Within DFT-PBE, the (100) facet of orthorhombic HfTiN (Pmn2₁) (t_film = 7.9 Å) is found to have a specific surface energy of 2.40 J/m2.

The (110) facet of tetragonal RuNiAl₂ (P4/mmm) (t_film = 4.2 Å) was studied in PET-OMat-S (machine-learned potential), where its specific surface energy equals 1.96 J/m2.

The (001) facet of rock-salt NaBr (t_film = 11.9 Å) was studied in DFT-PBEsol, where its specific surface energy equals 0.14 J/m2. In the lab, the (001) surface of NaBr (Fm-3m) shows a surface energy of 0.178 J/m² ((001) face, extrapolated to 0 K, cleavage or contact angle).

The (110) facet of L10 AuCu (t_film = 12.3 Å) was studied in DFT (LDA) (remark: doubtful: it includes the strain energy of another functional's geometry), where its specific surface energy equals 1.56 J/m2.

The (10-10) facet of hexagonal Mg₂Sc (P6₃/mmc) (t_film = 11.1 Å) was studied in DFT-PBEsol, where its specific surface energy equals 0.92 J/m2.

Within PBE+D3(BJ), the (11-20) facet of hexagonal AgAl (P-6m2) (t_film = 7.4 Å) (remark: doubtful: it includes the strain energy of another functional's geometry) is found to have a specific surface energy of 1.28 J/m2.

The (100) facet of rutile CrO₂ (P4₂/mnm) (t_film = 6.6 Å) was studied in DFT-PBEsol, where its specific surface energy equals 1.19 J/m2.

The (100) facet of orthorhombic Al₂PAs (Pmn2₁) (t_film = 7.9 Å) was studied in DFT (LDA) (remark: doubtful: it includes the strain energy of another functional's geometry), where its specific surface energy equals 0.97 J/m2.